Within r2SCAN-L, SrAuAl6 (space group P4/mmm) is found to have a density of states within about 0.4 eV of the Fermi level of 0.242 states/eV per atom.
PdAuSb2 (space group P-3m1) was studied in MACE-MPA-0 (machine-learned potential), where its shear modulus (Hill average) equals 20.29 GPa, its Young's modulus (Hill average) equals 56.40 GPa, its elastic constant C11 equals 109.9 GPa, its elastic constant C12 equals 78.86 GPa, its elastic constant C13 equals 63.43 GPa and its elastic constant C33 equals 137.7 GPa.